Computed values

compound & system & functional & remark & charge transition level ε(+1/-1) below the CBM using the lowest-energy site of each charge state (-1 state restricted to the hydride) [eV] & energy of the conduction band minimum relative to the (+1/-1) transition level, between each charge state's most favourable site [eV] \\
\hline
interstitial H in a-InGaZnO$_{4}$ at a reduced density of 5.53 g/cm³ & 168-atom model no. 6 & HSE & a learned potential made the glass; not checked against measurements; the RPA puts such levels lower in energy & -0.70 & -0.31 \\